Calculated properties

With PET-MAD-S 1.6 (machine-learned potential), we obtain for ordered AlP0.25As0.5Sb0.25 in P3m1, No. 156 a formation energy of -0.5 eV/atom.
With r2SCAN, we obtain for a two-dimensional structure of ordered W0.5Mo0.5O3 in Pm, No. 6 (1 monolayer) (remark: doubtful: it includes the strain energy of another functional's geometry) a formation energy of -2.1 eV/atom.
Calculations on a sheet of Al6TeS2Se3 with PBEsol yield a formation energy of -0.7 eV/atom.
With r2SCAN+rVV10, we obtain for ordered Zr0.5Ti1.5SO3 in C2/m, No. 12 (remark: doubtful: it includes the strain energy of another functional's geometry) a formation energy of -2.8 eV/atom.
Calculations on a two-dimensional structure of YCBr in C2/m, No. 12 (1 monolayer) with PBE+D3(BJ) yield a formation energy of -1.2 eV/atom.
With PBEsol, we obtain for Hf2TaC3 in I4/mmm a formation energy of -0.9 eV/atom.
With PBE+D3(BJ), we obtain for a two-dimensional structure of ordered TiCl1.5Br1.5 in Cm, No. 8 (1 monolayer) a formation energy of -1.5 eV/atom.
Calculations on CuAl3 in C2/m with PET-MAD-S 1.6 (machine-learned potential) yield a formation energy of -0.1 eV/atom.
Calculations on Ca3As2O8 in R-3m with PBEsol yield a formation energy of -2.3 eV/atom. As measured, Ca3As2O8 (R3c) has a formation enthalpy of -3330.5 kJ/mol (298 K).
Calculations on In4GaSb5 in Imm2 with PBEsol yield a formation energy of -0.1 eV/atom.
Calculations on antimony(III) selenide in Pnma, No. 62 with r2SCAN+D4 (remark: doubtful: it includes the strain energy of another functional's geometry) yield a formation energy of -0.3 eV/atom. As measured, Sb2Se3 (Pnma) has a formation enthalpy of -127 kJ/mol (orthorhombic).
With LDA, we obtain for cubic strontium difluoride (remark: doubtful: it includes the strain energy of another functional's geometry) a formation energy of -4.2 eV/atom. In the lab, it shows a formation enthalpy of -1218 kJ/mol, or -4.208 eV/atom (298 K).
With PET-OMat-S (machine-learned potential), we obtain for AlTlPAs in Pm, No. 6 a formation energy of -0.2 eV/atom.
With PET-MAD-S 1.6+D3(BJ) (machine-learned potential), we obtain for Ge2SiN4 in P21/m, No. 11 a formation energy of -0.6 eV/atom.
With PBE, we obtain for ilmenite zinc tin trioxide a formation energy of -1.5 eV/atom.
Calculations on ordered Si0.5Ge0.5O2 in P21/c, No. 14 with SevenNet-0 (machine-learned potential) yield a formation energy of -2.1 eV/atom.
With MACE-MPA-0 (machine-learned potential), we obtain for SnTiNa4O6 in C2, No. 5 a formation energy of -2.2 eV/atom.
Calculations on ScLaBe2O5 in Cc, No. 9 with revTPSS (remark: doubtful: it includes the strain energy of another functional's geometry) yield a formation energy of -3.1 eV/atom.
With PBE, we obtain for alpha-HgNa a formation energy of -0.3 eV/atom. In the lab, it shows a formation enthalpy of -43 kJ/mol (298 K).
With LDA, we obtain for silver tantalate in R-3c, No. 167 a formation energy of -2.2 eV/atom.
Calculations on I-aurous bromide with r2SCAN+D3(BJ) (remark: doubtful: it includes the strain energy of another functional's geometry) yield a formation energy of -0.2 eV/atom. In the lab, AuBr (phase not stated) shows a formation enthalpy of -14 kJ/mol (298 K).
Calculations on Li2Ge2TaNbO10 in P21/m with PBE yield a formation energy of -2.3 eV/atom.
Calculations on MoWN in P2/m, No. 10 with PET-OMat-S (machine-learned potential) yield a formation energy of -0.2 eV/atom.
Calculations on ordered AlIn0.5Ga1.5AsN2 in P1, No. 1 with PBEsol yield a formation energy of -0.5 eV/atom.
With PBE, we obtain for AgLiH3 in R3c, No. 161 a formation energy of 0.1 eV/atom.
With RPBE+D3, we obtain for GeSi3C3Sn in P3m1 a formation energy of 0.4 eV/atom.
Calculations on Pt2RhIrO8 in Immm, No. 71 with MACE-MPA-0 (machine-learned potential) yield a formation energy of -0.8 eV/atom.
With PET-OMat-S+D3(BJ) (machine-learned potential), we obtain for Sn5S7Se3 in P3m1 a formation energy of -0.5 eV/atom.
Calculations on HfZrTi2O8 in I-4 with r2SCAN yield a formation energy of -3.5 eV/atom.
Calculations on Lu2TaAsO8 in Cm with MACE-MPA-0 (machine-learned potential) yield a formation energy of -2.9 eV/atom.
With PBE, we obtain for WIrO5 in Amm2, No. 38 (remark: doubtful: it includes the strain energy of another functional's geometry) a formation energy of -1.4 eV/atom.
Calculations on AgLiF2 in Pmn21, No. 31 with rSCAN (remark: doubtful: it includes the strain energy of another functional's geometry) yield a formation energy of -2.1 eV/atom.